Computed values

Q: What does DFT (r2SCAN) give for Ge substituting for Ga (Ge_{Ga}) in GaInSe₃ (R3c) (Ge doping level: 25%)?
A: The density of states within about 0.4 eV of the Fermi energy is 0.137 states/eV per atom.

Q: What does PBE+D3(BJ) give for La₂Cl₃Br₃ (Pm)?
A: The computed max. energy gap near EF is 3.910 eV and the computed ε(lowest unoccupied) − ε(highest occupied) is 3.910 eV.

Q: What does DFT-PBE give for a (112̄0)-oriented InYN₂ surface (R3̄m) (d_slab = 5.2 Å)?
A: The surface energy is 1.91 J/m2.

Q: What does rSCAN give for a (0001)-oriented hcp Li surface (P6₃/mmc) (d_slab = 12.7 Å)?
A: The surface energy is 0.49 J/m2.

Q: What does DFT (LDA) give for a (010) thin film of MoW (~9 Å thick ({110} of the parent cubic lattice), outermost Mo replaced by Ta)?
A: The work function Φ is 5.03 eV.

Task: estimate the SevenNet-l3i5 (machine-learned potential) result for a neutral Hf vacancy (V_{Hf}) (site 1 of 2) in TiZrHf₂O₈ (Pm) (24-site supercell, all Δμ = 0 relative to the elemental phases).
Answer: ΔEf 15.72 eV

Task: estimate the PBE+D3(BJ) result for neutral Pt on the Te site (Pt_{Te}) (site 2 of 3) in Pt₄Se₅Te₃ (P3m1) (36 atoms/cell).
Answer: average displacement of first-nearest-neighbor atoms away from the defect site -0.100 Å and largest host-atom relaxation distance 0.247 Å

Task: estimate the DFT-PBEsol result for a neutral Ta vacancy in theta-TaN (P-6m2) (36-atom cell, N-rich) (remark: doubtful: it includes the strain energy of another functional's geometry).
Answer: ΔEf 0.97 eV

Task: estimate the DFT (r2SCAN) result for a (100)-oriented B₂Te₅ surface (I4/m) (d_slab = 11.5 Å).
Answer: electron affinity (EA) 4.49 eV

Task: estimate the MACE-MPA-0 (machine-learned potential) result for luzonite-type Ga₃InP₄.
Answer: Hill-averaged shear modulus GH 40.27 GPa, Young's modulus E in the Hill approximation 103.0 GPa, maximum zone-centre phonon frequency ω_max of the modelled cell 345.2 cm^-1, alloy formation enthalpy from the F4̄3m parent compounds InP and GaP 20.06 meV atom⁻¹, νH 0.280 and empirically predicted hardness HV 6.080 GPa

Task: estimate the PBE+D3(BJ) result for a 2D sheet of V₂Mo₂Se₃Te₅ (Pm) (thickness 1 layer).
Answer: nearest-neighbor distance averaged over all atoms 2.622 Å, thickness between the outermost atoms 10.37 Å, a-axis lattice constant 3.307 Å and length of lattice vector b 6.172 Å

Q: What does PBE+rVV10L give for a (100)-oriented MoWN₂ surface (Pnnm) (d_slab = 4.9 Å)?
A: The density of states within about 0.2 eV of the Fermi energy is 0.444 states/eV per atom.

Q: What does MACE-MPA-0 (machine-learned potential) give for Cu₃InO₂ (R3̄m)?
A: The elastic constant C11 is 59.48 GPa, the elastic constant C12 is 50.18 GPa, the elastic constant C13 is 29.76 GPa, the elastic constant C33 is 43.31 GPa and the elastic constant C44 is -4.94 GPa.

Task: estimate the DFT-PBE result for the (11-20) surface of Ga5PAs4 (R3m) (4.0 Å film).
Answer: nearest-neighbor distance averaged over all atoms 2.397 Å, height difference between the highest and lowest nuclei in the film 2.582 Å and minimum nearest-neighbour distance 2.311 Å

Task: estimate the DFT-PBE result for a (100)-oriented AlGa₂P₃ surface (Imm2) (d_slab = 3.9 Å) (remark: doubtful: it includes the strain energy of another functional's geometry).
Answer: surface energy 0.67 J/m2

Q: What does DFT-PBE give for ZnMgSi₂O₆ (R3) (remark: doubtful)?
A: The directionally averaged hole effective mass (harmonic mean) is 2.490 m0.